Computed values

[r2SCAN+rVV10] Mn2Se3S (P-3m1): M_tot (monolayer) = 6 μB per formula unit, overall nucleus-to-nucleus thickness of the 2D sheet = 2.87 Å, single-layer strain on separation from the parent crystal = -0.9 %, interlayer spacing in the crystal = 5.67 Å, min. interlayer contact length = 3.47 Å
[r2SCAN+rVV10] PtIrSe4 (P2/m): M_tot (monolayer) = 1 μB per formula unit, overall nucleus-to-nucleus thickness of the 2D sheet = 2.68 Å, interlayer spacing in the crystal = 5.04 Å, min. interlayer contact length = 3.20 Å
[r2SCAN+rVV10] Cr2Te2IBr (Pmm2): M_tot (monolayer) = 6.09 μB per formula unit, overall nucleus-to-nucleus thickness of the 2D sheet = 6.02 Å, interlayer spacing in the crystal = 8.09 Å, min. interlayer contact length = 3.96 Å
[r2SCAN+rVV10] FeSbO2At (P21/m): M_tot (monolayer) = 4 μB per formula unit, overall nucleus-to-nucleus thickness of the 2D sheet = 6.72 Å, interlayer spacing in the crystal = 7.62 Å, min. interlayer contact length = 3.89 Å
[r2SCAN+rVV10] MnSbTe4 (C2/m): M_tot (monolayer) = 2.69 μB per formula unit, overall nucleus-to-nucleus thickness of the 2D sheet = 3.41 Å, interlayer spacing in the crystal = 5.94 Å, min. interlayer contact length = 3.40 Å
[r2SCAN+rVV10] MnGe6Se8 (R-3): M_tot (monolayer) = 3 μB per formula unit, overall nucleus-to-nucleus thickness of the 2D sheet = 2.82 Å, single-layer strain on separation from the parent crystal = -0.4 %, interlayer spacing in the crystal = 5.18 Å, min. interlayer contact length = 3.55 Å
[r2SCAN+rVV10] C14H14MnN2O5S2 (C2/c): M_tot (monolayer) = 5 μB per formula unit, overall nucleus-to-nucleus thickness of the 2D sheet = 8.60 Å, interlayer spacing in the crystal = 7.71 Å, min. interlayer contact length = 2.15 Å
[r2SCAN+rVV10] CrRhTe4 (P2/m): M_tot (monolayer) = 2.78 μB per formula unit, overall nucleus-to-nucleus thickness of the 2D sheet = 3.35 Å, interlayer spacing in the crystal = 5.74 Å, min. interlayer contact length = 3.58 Å
[r2SCAN+rVV10] BaSr2Zn2Ge2 (R-3m): M_tot (monolayer) = 1.88 μB per formula unit, overall nucleus-to-nucleus thickness of the 2D sheet = 9.06 Å, single-layer strain on separation from the parent crystal = 0.4 %, interlayer spacing in the crystal = 12.99 Å, min. interlayer contact length = 4.54 Å
[r2SCAN+rVV10] TaV3Se8 (R-3m): M_tot (monolayer) = 4.1 μB per formula unit, overall nucleus-to-nucleus thickness of the 2D sheet = 3.12 Å, single-layer strain on separation from the parent crystal = 0.0 %, interlayer spacing in the crystal = 6.31 Å, min. interlayer contact length = 3.74 Å
[r2SCAN+U+rVV10] Mg2MnBr6 (P-31m): M_tot (monolayer) = 5 μB per formula unit, overall nucleus-to-nucleus thickness of the 2D sheet = 3.02 Å, single-layer strain on separation from the parent crystal = 0.0 %, interlayer spacing in the crystal = 6.26 Å, min. interlayer contact length = 3.91 Å
[r2SCAN+U+rVV10] Li2MoCl6 (R-3): M_tot (monolayer) = 2 μB per formula unit, overall nucleus-to-nucleus thickness of the 2D sheet = 2.74 Å, single-layer strain on separation from the parent crystal = 0.0 %, interlayer spacing in the crystal = 5.74 Å, min. interlayer contact length = 3.61 Å